Calculated properties

compound	space group	system	functional	defect formation energy [eV]
Ag2PbSnCl6	R3	neutral Ag vacancy (VAg) (site 1 of 2), 30-atom cell, μ_i = μ_i(pure element)	DFT (r2SCAN)	0.83